{"formula": "MoPd12Au3", "sg": "P4/mmm, #123", "case": "neutral Au-on-Pd antisite defect (Au_Pd) (site 4 of 5), 32-atom cell", "xc": "PBEsol", "density of states within about 0.4 eV of the Fermi level [states/eV per atom]": 1.059}
{"formula": "BaMg6Ag3Au", "sg": "P-6m2", "xc": "r2SCAN", "density of states within about 0.4 eV of the Fermi level [states/eV per atom]": 0.505, "energy of mixing from BaMg6Ag4 and BaMg6Au4 in the P-6m2 structure [meV/atom]": -15.31}
{"formula": "Zr2S3", "sg": "P-31c", "case": "neutral Xe interstitial, 40-atom cell", "xc": "r2SCAN", "density of states within about 0.4 eV of the Fermi level [states/eV per atom]": 0.484}
{"formula": "Ni9GeSb2", "sg": "P4/mmm, #123", "case": "substitutional Pt on the Ni site (Pt_Ni) (site 4 of 4), 11.1% Pt", "xc": "rMS-RPBEl", "density of states within about 0.4 eV of the Fermi level [states/eV per atom]": 0.708}
{"formula": "Ag3Cu2Al3", "sg": "R3m, #160", "xc": "rMS-RPBEl", "density of states within about 0.4 eV of the Fermi level [states/eV per atom]": 0.274}
{"formula": "Sn3Ge8Si3", "sg": "Cm, #8", "case": "substitutional Al on the Ge site (Al_Ge) (site 5 of 8), 1 in 16", "xc": "BEEF-vdW", "density of states within about 0.4 eV of the Fermi level [states/eV per atom]": 0.135}
{"formula": "Zr4V3N7", "sg": "R3m, #160", "xc": "r²SCAN+rVV10", "density of states within about 0.4 eV of the Fermi level [states/eV per atom]": 0.540}
{"formula": "Mn2CoAl3", "sg": "P4/mmm, #123", "xc": "PBEsol", "density of states within about 0.4 eV of the Fermi level [states/eV per atom]": 0.526, "spin polarisation near the Fermi level [%]": -26.29, "largest spin moment on one atom [μB]": 2.268}